Calculated properties

formula & symmetry & system & theory & remark & surface energy [J/m²] \\
\hline
hexagonal HfSn$_{2}$ & P6$_{2}$22, no. 180 & (0001) surface, 7.6 Å slab & PBE & doubtful: it includes the strain energy of another functional's geometry & 1.14 \\
hexagonal Sr$_{3}$GaN$_{3}$ & P6$_{3}$/m, no. 176 & (0001) surface, 5.4 Å slab & PBE & doubtful: it includes the strain energy of another functional's geometry & 0.46 \\
cubic TaAg$_{3}$ & Pm$\bar{3}$m, no. 221 & (111) surface, 7.2 Å slab & PBE & - & 1.03 \\
orthorhombic PdSi & - & (100) surface, 11.2 Å slab & r2SCAN & doubtful: it includes the strain energy of another functional's geometry & 1.66 \\